At the DFT-r2SCAN level, HfTi2Zn in No. 123 shows a ΔHf of -0.08 eV atom⁻¹.
According to DFT-HSE06, ScCoC2 in No. 38 (remark: doubtful: it includes the strain energy of another functional's geometry) has a ΔHf of -0.27 eV atom⁻¹.